We ran ωB97M-V//ωB97X-D3(BJ) on the gas-phase dissociation BCl2(NSi2H6)⁺ → BCl2 + NSi2H6⁺ (rearranged) (remark: not checked against measurements) and found that its energy change on dissociation at 0 K is 1.90 eV.
We ran ωB97M-V//ωB97X-D3(BJ) on the gas-phase dissociation Ru(MeCp)(dmpd)⁻ (rearranged) → Ru(MeCp)⁻ + dmpd (dmpd: 2,4-dimethylpentadienyl) (remark: not checked against measurements; a ground state's spin is unsure; the ion is at best metastable) and found that its energy change on dissociation at 0 K is 4.21 eV.
When the reaction InF$_{3}$(C$_{2}$H$_{4}$)⁺(g, rearranged) → InF$_{2}$(C$_{2}$H$_{4}$)⁺(g) + F(g) is calculated with ωB97M-V//ωB97X-D3(BJ) (remark: not checked against measurements), the energy change on dissociation at 0 K is 2.15 eV.
When the gas-phase dissociation MoCl3(NEtMe)⁻ → MoCl3 + NEtMe⁻ is calculated with ωB97M-V//ωB97X-D3(BJ) (remark: not checked against measurements), the energy change on dissociation at 0 K is 4.47 eV.